Calculated properties

Crystal  Case  Functional  Remark  Specific resistance added to the clean boundary's [fΩ m²]  Specific resistance [fΩ m²]  Mean electron reflection probability [%]  Landauer conductance per area [×10¹⁵ S/m²]
Mn at the Σ3 (111)[1-10] symmetric tilt grain boundary in bcc Mo  substituting for Mo, 2.91 solute atoms per nm²  LDA + Landauer transport  the same calculation in r2SCAN missed its lab check on pure metals' clean boundaries; what a magnetic solute adds depends strongly on the functional; the functionals differ on the solute's moment; may not be converged; its magnetic state is unsure  0.050  0.808  50.6  0.6261
θ-CuAl<sub>2</sub> symmetric tilt grain boundary (112)[1-10] with substitutional S on Al sites  1.21 solute atoms per nm²  PBEsol + Landauer transport  the same calculation in r2SCAN missed its lab check on pure metals' clean boundaries; may include another fault beside the boundary; a lower structure may exist; may not be converged  0.156  0.672  40.9  0.6080
Si substituting for Ni at the Σ3 (112)[1-10] symmetric tilt grain boundary in CsCl-type NiAl  2.49 solute atoms per nm²  PBEsol + Landauer transport  the same calculation in r2SCAN missed its lab check on pure metals' clean boundaries; the solute changed the boundary's structure; may not be converged  0.232  0.512  35.0  0.6830
C at the asymmetric 35.4° grain boundary (1 -4 1)/(-11 -4 5) (Σ27) in fcc Cu  lowest arrangement found, 4.92 solute atoms per nm²  PBEsol + Landauer transport  the same calculation in r2SCAN missed its lab check on pure metals' clean boundaries; a lower structure may exist  0.429  0.597  40.4  0.6761